Crystal	Symmetry	System	Method	Result
ordered Ga1.5Al0.5O3	Cm	at 6 GPa	GGA-PBEsol	lattice parameter a 11.96 Å; unit-cell edge length b 2.977 Å; length of lattice vector c 5.732 Å; crystallographic density Dx 5.568 g cm⁻³; avg. NN distance rNN 1.840 Å; minimum first-shell distance around Ga 1.819 Å
Hf3VO8	P-4m2	at 6 GPa	r²SCAN	net magnetic moment μ 0.08 μB/atom